First-principles data

crystal & case & method & remark & result \\
\hline
a-In–Ga–Zn–O with cation ratio In:Ga:Zn = 3:1:1 & Zn atom (bonded to 4 O; 3.94 Å from the defect) at an O vacancy (charge +2; the missing O was bonded to 3 In and 1 Zn; nearest metals In at 2.2 Å, In at 2.4 Å, Zn at 2.7 Å, In at 2.7 Å and Zn at 2.9 Å) & LAK on r2SCAN geometries & such values missed their lab check; a learned potential made the glass & quadrupole coupling C_Q of ⁶⁷Zn 14.9 MHz \\
a-In–Ga–Zn–O with cation ratio In:Ga:Zn = 2:1:1 & Zn atom (bonded to 4 O; to 5 O without the defect; 3.05 Å from the defect) at an O vacancy (charge +2; the missing O was bonded to 1 In, 2 Ga and 1 Zn; nearest metals Ga at 2.1 Å, Ga at 2.3 Å, In at 2.7 Å, Ga at 3.0 Å and Zn at 3.0 Å) & HSE06 on r2SCAN geometries & such values missed their lab check; a learned potential made the glass; includes a lasting rearrangement of the glass & quadrupole coupling C_Q of ⁶⁷Zn 29.0 MHz \\
a-In–Ga–Zn–O with cation ratio In:Ga:Zn = 1:3:6 & Zn atom (bonded to 4 O; 2.54 Å from the defect) at interstitial H (charge -1; as a hydroxyl; nearest metals Ga at 2.5 Å, Zn at 2.5 Å, In at 3.0 Å, In at 3.0 Å and Ga at 3.0 Å) & HSE06 on r2SCAN geometries & such values missed their lab check; a learned potential made the glass; it may ionize in a larger cell; metals trap two of the electrons, and in HSE06 such forms are almost never as stable as charge +1 & quadrupole coupling C_Q of ⁶⁷Zn -24.2 MHz \\
amorphous In-Ga-Zn oxide (In:Ga:Zn = 2:1:3) & Zn atom (bonded to 4 O at 1.93 to 2.07 Å), defect-free, quenched sample 3 & r2SCAN meta-GGA & such values missed their lab check; a learned potential made the glass & quadrupole coupling C_Q of ⁶⁷Zn 13.4 MHz; field-gradient asymmetry η 0.73 \\
Ga-Zn-O in the amorphous phase (Ga:Zn at. ratio 1:1) & Zn atom (neighbours O at 1.89, 1.92, 2.06 and 2.48 Å; nearest metal Ga at 2.90 Å; 3.07 Å from the defect) at an O vacancy (charge +2; the missing O was bonded to 1 Ga and 3 Zn; nearest metals Ga at 2.2 Å, Zn at 2.7 Å, Zn at 2.8 Å, Zn at 2.8 Å and Zn at 3.1 Å) & r2SCAN meta-GGA & such values missed their lab check; a learned potential made the glass; includes a lasting rearrangement of the glass & quadrupole coupling C_Q of ⁶⁷Zn 34.4 MHz; field-gradient asymmetry η 0.84 \\
a-In–Ga–Zn–O with cation ratio In:Ga:Zn = 1:2:1 & Zn atom (bonded to 4 O at 1.93 to 2.02 Å), defect-free, melt-quenched sample 6 & r2SCAN meta-GGA & such values missed their lab check; a learned potential made the glass & quadrupole coupling C_Q of ⁶⁷Zn -13.4 MHz; field-gradient asymmetry η 0.61 \\
amorphous In-Ga-Zn oxide (In:Ga:Zn = 2:3:1) & Zn atom (bonded to 5 O; 3.50 Å from the defect) at interstitial H (charge -1; as H on metal; nearest metals Ga at 1.6 Å, Ga at 2.3 Å, Ga at 2.5 Å, Ga at 2.7 Å and Ga at 3.0 Å) & HSE06 on r2SCAN geometries & such values missed their lab check; a learned potential made the glass; usually not the lowest form at this charge & quadrupole coupling C_Q of ⁶⁷Zn -24.8 MHz \\
a-In–Ga–Zn–O with cation ratio In:Ga:Zn = 5:1:6 & Zn atom (bonded to 4 O; 3.11 Å from the defect) at interstitial H (charge -1; as H on metal; nearest metals Zn at 1.6 Å, In at 2.6 Å, Zn at 2.7 Å, Ga at 3.1 Å and Zn at 3.1 Å) & HSE06 on r2SCAN geometries & such values missed their lab check; a learned potential made the glass; usually not the lowest form at this charge; includes a lasting rearrangement of the glass & quadrupole coupling C_Q of ⁶⁷Zn 18.5 MHz \\
Ga-Zn-O in the amorphous phase (Ga:Zn at. ratio 1:5) & Zn atom (bonded to 4 O; 3.92 Å from the defect) at an O vacancy holding two H (charge 0; as two H on metals; the missing O was bonded to 1 Ga and 3 Zn; nearest metals Zn at 1.6 Å, Ga at 2.0 Å, Zn at 2.2 Å, Zn at 2.3 Å and Ga at 3.3 Å) & HSE06 on r2SCAN geometries & such values missed their lab check; a learned potential made the glass; the sign means little, as η is near 1 & quadrupole coupling C_Q of ⁶⁷Zn -13.3 MHz \\
amorphous Ga-Zn oxide (Ga:Zn = 2:1) & Zn atom (bonded to 4 O at 1.93 to 2.05 Å), defect-free, quenched sample 4 & HSE06 on r2SCAN geometries & such values missed their lab check; a learned potential made the glass & quadrupole coupling C_Q of ⁶⁷Zn 17.6 MHz \\
Ga-Zn-O in the amorphous phase (Ga:Zn at. ratio 1:2) & Zn atom (bonded to 4 O; 3.97 Å from the defect) at an O vacancy (charge 0; the missing O was bonded to 1 Ga and 2 Zn; nearest metals Zn at 1.3 Å, Ga at 1.6 Å, Zn at 1.7 Å, Zn at 3.4 Å and Ga at 3.5 Å) & LAK on r2SCAN geometries & such values missed their lab check; a learned potential made the glass & quadrupole coupling C_Q of ⁶⁷Zn 15.1 MHz \\
Ga-Zn-O in the amorphous phase (Ga:Zn at. ratio 5:1) & Zn atom (bonded to 4 O; 3.07 Å from the defect) at interstitial H (charge -1; as H on metal; nearest metals Ga at 1.6 Å, Zn at 2.0 Å, Ga at 3.1 Å, Zn at 3.1 Å and Zn at 3.2 Å) & LAK on r2SCAN geometries & such values missed their lab check; a learned potential made the glass; usually not the lowest form at this charge; includes a lasting rearrangement of the glass & quadrupole coupling C_Q of ⁶⁷Zn 24.5 MHz \\
In-Zn-O in the amorphous phase (In:Zn at. ratio 1:2) & Zn atom (bonded to 5 O; 3.01 Å from the defect) at an O vacancy holding one H (charge -1; as H on metal; the missing O was bonded to 3 In and 2 Zn; nearest metals In at 1.8 Å, Zn at 2.1 Å, In at 2.3 Å, In at 2.8 Å and Zn at 2.9 Å) & HSE06 on r2SCAN geometries & such values missed their lab check; a learned potential made the glass; it may ionize in a larger cell; metals trap two of the electrons, and in HSE06 such forms are almost never as stable as charge +1 & quadrupole coupling C_Q of ⁶⁷Zn -9.8 MHz \\
a-In–Ga–Zn–O with cation ratio In:Ga:Zn = 2:1:2 & Zn atom (bonded to 4 O; 2.31 Å from the defect) at an O vacancy holding one H (charge -1; as H on metal; the missing O was bonded to 2 In and 1 Ga; nearest metals Ga at 1.6 Å, In at 1.6 Å, In at 2.8 Å, Ga at 3.2 Å and Zn at 3.5 Å) & r2SCAN meta-GGA & such values missed their lab check; a learned potential made the glass; it may ionize in a larger cell; metals trap two of the electrons, and in HSE06 such forms are almost never as stable as charge +1 & quadrupole coupling C_Q of ⁶⁷Zn -12.6 MHz; field-gradient asymmetry η 0.62 \\
In-Zn-O in the amorphous phase (In:Zn at. ratio 1:5) & Zn atom (bonded to 4 O at 1.91 to 2.03 Å) (the highest in coupling of 3 such), defect-free, melt-quenched sample 4 & HSE06 on r2SCAN geometries & such values missed their lab check; a learned potential made the glass & quadrupole coupling C_Q of ⁶⁷Zn 26.5 MHz \\
amorphous In-Zn oxide (In:Zn = 1:1) & Zn atom (bonded to 4 O; 3.85 Å from the defect) at an O vacancy (charge +2; the missing O was bonded to 4 In; nearest metals In at 2.6 Å, In at 2.7 Å, In at 2.7 Å, In at 2.8 Å and Zn at 3.4 Å) & HSE06 on r2SCAN geometries & such values missed their lab check; a learned potential made the glass; includes a lasting rearrangement of the glass & quadrupole coupling C_Q of ⁶⁷Zn 24.4 MHz \\